Simulation summary

UCo3B2 [P6/mmm]; r²SCAN; calculated band gap: 0.00 eV